r²SCAN+rVV10 predicts that Pu2LaK3S6 in C2/m has an unsigned on-site spin magnetic moment (Pu, w/ SOC) of 4.57 μB and a total spin magnetic moment with spin-orbit coupling of 9.71 μB per formula unit.

r2SCAN meta-GGA predicts that Co3NiPt12 in P4/mmm has an unsigned on-site spin magnetic moment (Co, w/ SOC) of 2.28 μB, an unsigned on-site spin magnetic moment (Ni, w/ SOC) of 0.91 μB, an unsigned on-site spin magnetic moment (Pt, w/ SOC) of 0.25 μB and a total spin magnetic moment with spin-orbit coupling of 10.38 μB per formula unit.

r²SCAN+U+rVV10 predicts that MnTl3Rb3Cl8 in R-3m has an unsigned on-site spin magnetic moment (Mn, w/ SOC) of 4.54 μB and a total spin magnetic moment with spin-orbit coupling of 5.00 μB per formula unit.

r²SCAN+rVV10 predicts that UBa2Tl3Te6 in C2/m has an unsigned on-site spin magnetic moment (U, w/ SOC) of 1.56 μB.

r2SCAN meta-GGA gives IrBi6O12 in R-3 an unsigned on-site spin magnetic moment (Ir, w/ SOC) of 0.90 μB.

r2SCAN meta-GGA gives Ir3Ni in I4/mmm an unsigned on-site spin magnetic moment (Ni, w/ SOC) of 0.78 μB and a total spin magnetic moment with spin-orbit coupling of 1.60 μB per formula unit.

r2SCAN meta-GGA gives VCr2Te4 in Cm an unsigned on-site spin magnetic moment (V, w/ SOC) of 2.32 μB, an unsigned on-site spin magnetic moment (Te, w/ SOC) of 0.19 μB and a total spin magnetic moment with spin-orbit coupling of 9.07 μB per formula unit.

r²SCAN+rVV10 predicts that TaVTe3 in C2/m has an unsigned on-site spin magnetic moment (Ta, w/ SOC) of 0.19 μB and an unsigned on-site spin magnetic moment (V, w/ SOC) of 1.05 μB.